Simulation summary

crystal; symmetry; system; functional; remark; vacuum work function [eV]; experimental value
GaCoAgO3; Pmn2_1; (100) facet, thickness t = 4.0 Å; PBE; -; 4.24; -
Y2Pd2Pb; P4/mbm; (100) surface, 7.7 Å film; PBEsol; -; 3.28; -
Al3Cu; Pm-3m; (111) facet, thickness t = 9.0 Å; PBEsol; -; 4.10; -
Cr5W2; C2/m; (110) facet, thickness t = 12.0 Å; PBE; doubtful; 3.99; -
MoReS2Se2; Cm; sheet, 1 layer; PBE+D3(BJ); doubtful; 4.72; -
AlNiLaSb; Pmn2_1; (100) facet, thickness t = 4.2 Å; PBE; -; 4.50; -
face-centered cubic cadmium; -; (001) facet, thickness t = 9.0 Å; PBE; -; 4.05; Cd (A3, P63/mmc): work function 4.1 eV
barium monosilicide; Cmcm; (100) facet, thickness t = 9.9 Å; SCAN; -; 2.79; -
Si2CGe; P6_3mc; (10-10) facet, thickness t = 5.9 Å; PBEsol; -; 4.65; -
Ti2ZrCN2; P3m1; (11-20) surface, 6.2 Å film; LDA; -; 3.28; -
Al2Ru3Nb; Cmmm; (010) facet, thickness t = 12.7 Å; PBE; -; 4.72; -
SnNiAu; -; (001) film, ≈12-Å-thick layer; r2SCAN+rVV10; -; 4.58; -